First-principles data

formula & case & method & remark & Hf character at the bottom of the conduction band [%] & spin splitting at the bottom of the conduction band (E$_{minority}$ − E$_{majority}$) [eV] \\
\hline
GaAs (F-43m) with Hf on 3.12% of the Ga sites (6.9×10²⁰ cm⁻³) & periodic array of neutral dopants, at the undoped r2SCAN lattice, no spin-orbit coupling & TASK on r2SCAN geometries & not checked against measurements & 0.1 & 0.011 \\